Simulation summary

According to DFT-r2SCAN, MgAuF₆ (space group R3̄, #148) has an effective valence band density of states (300 K) of 4.5e+20 cm^-3, an energy offset ΔE to the next same-spin valence band of 1.26 eV and an energy spacing ΔE between the α- and β-spin valence-band tops of 1.04 eV. At the r²SCAN+U level, TiV₃O₈ (space group P1, #1) shows an effective valence band density of states (300 K) of 1.5e+20 cm^-3, an energy offset ΔE to the next same-spin valence band of 0.05 eV and an energy spacing ΔE between the α- and β-spin valence-band tops of 2.18 eV.